{"formula": "TiAuNiAl", "sg": "F-43m", "xc": "DFT-PBEsol", "frequency of the lowest Γ-point optical mode (negative values denote imaginary frequencies) [cm^-1]": 57.85}
{"formula": "intermetallic Au₅Ag", "sg": "Cmmm, #65", "case": "-1% axial strain in the [010] direction", "xc": "DFT-PBEsol", "frequency of the lowest Γ-point optical mode (negative values denote imaginary frequencies) [cm^-1]": 70.41}
{"formula": "intermetallic Pt₃Au₂", "sg": "R-3m, #166", "case": "[11-20]–[0001] shear strain: +4.5%", "xc": "EAM (force field)", "frequency of the lowest Γ-point optical mode (negative values denote imaginary frequencies) [cm^-1]": 32.33}
{"formula": "intermetallic Ta₂VMnCo₂", "sg": "C2/m, #12", "xc": "PET-OMat-S (machine-learned potential)", "frequency of the lowest Γ-point optical mode (negative values denote imaginary frequencies) [cm^-1]": 105.4}
{"formula": "AgCuZnSiSe₄", "sg": "I-4, #82", "case": "(100) in-plane biaxial strain of +0.5%", "xc": "PET-MAD-S 1.6 (machine-learned potential)", "frequency of the lowest Γ-point optical mode (negative values denote imaginary frequencies) [cm^-1]": 46.89}
{"formula": "ScInN2", "sg": "R-3m", "case": "at 15 GPa", "xc": "DFT-PBEsol", "frequency of the lowest Γ-point optical mode (negative values denote imaginary frequencies) [cm^-1]": 162.1, "mean phonon thermal conductivity κ_ph at a temperature of 300 K [W m-1 K-1]": 22.90, "lattice contribution to the thermal conductivity normal to the c axis at room temperature [W m-1 K-1]": 23.86, "lattice thermal conductivity in the c direction at room temperature [W m-1 K-1]": 20.99, "isotropic average of the lattice thermal conductivity tensor at room temperature in the absence of isotopic disorder [W m-1 K-1]": 22.94}
{"formula": "In₂ZnGeN₄", "sg": "Pm, #6", "xc": "DFT-r2SCAN", "frequency of the lowest Γ-point optical mode (negative values denote imaginary frequencies) [cm^-1]": 85.60}
{"formula": "YSeI", "sg": "Pmmn, #59", "case": "(001) in-plane biaxial strain of -1%", "xc": "DFT (LDA)", "frequency of the lowest Γ-point optical mode (negative values denote imaginary frequencies) [cm^-1]": 37.27}